Crystal & Symmetry & Case & Theory & Remark & Charge-state +2 formation energy (E$_F$ at the VB maximum) [eV] & Charge-state +1 formation energy (E$_F$ at the VB maximum) [eV] & Charge-state 0 formation energy (E$_F$ at the VB maximum) [eV] & Charge-state -1 formation energy (E$_F$ at the VB maximum) [eV] & Charge-state -2 formation energy (E$_F$ at the VB maximum) [eV] & Charge-state -3 formation energy (E$_F$ at the VB maximum) [eV] \\
\hline
breyite (CaSiO$_3$) & No. 2 & point defect Vac$_{Si}$, Wyckoff 2i, x = 0.27, y = 0.77, z = 0.98, growth conditions giving the defect its lowest formation energy & r2SCAN with HSE06 band edges & further charges may be stable & 1.76 & 2.81 & 4.22 & 6.73 & 10.39 & 14.52 \\